[DFT-r2SCAN] cubic Y2O3 (Ia-3), Zr on Y's site next to a vacancy of O, charge +1, on the Y site with 6 O at 2.25 to 2.33 Å, atom: Zr with 5 O at 2.08 to 2.22 Å, part of the defect: Zr Bader charge q (ground state) = 1.70 e